{"formula": "Ba2PdSi3", "sg": "Pmm2", "xc": "r2SCAN+rVV10", "net moment [μB per atom]": 0.00}
{"formula": "PbSn4O10", "sg": "P4_2/mnm, No. 136", "xc": "G0W0@r2SCAN", "calculated band gap by G0W0 [eV]": 2.42}
{"formula": "MgSb2S4", "sg": "C2/m, No. 12", "xc": "HSE06", "calculated band gap [eV]": 2.09}
{"formula": "Ba5Nb2O9(O2)", "sg": "C2/c, No. 15", "xc": "r²SCAN", "depth of the self-trapped electron's level [eV]": 1.80, "electron self-trapping energy [eV]": 0.74}
{"formula": "BeNiAl3BO8", "sg": "Pmc2_1, No. 26", "case": "(100) facet", "xc": "r2SCAN+U", "remark": "may be polar", "surface energy [J/m²]": 2.24}
{"formula": "La5Mg", "sg": "P4/mmm, No. 123", "xc": "r²SCAN", "energy of formation [eV per atom]": -0.05}
{"formula": "Na3Mg2NbO6", "sg": "P6_322, No. 182", "xc": "G0W0 with spin-orbit coupling", "calculated band gap [eV]": 6.35}
{"formula": "Ag5Al", "sg": "P-62m, No. 189", "case": "(11-20) facet", "xc": "r²SCAN", "surface energy [J/m²]": 0.96}
{"formula": "Ba3SiTeSe4", "sg": "P4/ncc, No. 130", "xc": "r²SCAN", "volume [Å³ per atom]": 32.8}
{"formula": "Ru3IrB4", "sg": "P-6m2", "xc": "r²SCAN", "volume [Å³ per atom]": 10.2}
{"formula": "PbB2O4", "sg": "P2_1/c, No. 14", "xc": "r²SCAN", "shear modulus [GPa]": 54, "Young's modulus [GPa]": 139}
{"formula": "FeAlN", "sg": "P4/nmm, No. 129", "xc": "r²SCAN", "remark": "the magnetic order is undecided", "net moment [μB per atom]": 0.95}
{"formula": "K2SnO2", "sg": "P-1, No. 2", "xc": "r²SCAN", "calculated band gap [eV]": 1.77}
{"formula": "Ta3AuC2Sb", "sg": "P21/m", "xc": "PBEsol", "shear modulus [GPa]": 86, "Young's modulus [GPa]": 224}
{"formula": "AgCuAuTaTe4", "sg": "P-42m, No. 111", "case": "(001) facet", "xc": "r2SCAN+rVV10", "remark": "may be polar", "surface energy [J/m²]": 0.52}
{"formula": "monoclinic BiScO3", "case": "(111) facet", "xc": "r2SCAN+rVV10", "semilocal electron affinity [eV]": 2.43, "semilocal ionisation energy [eV]": 5.57}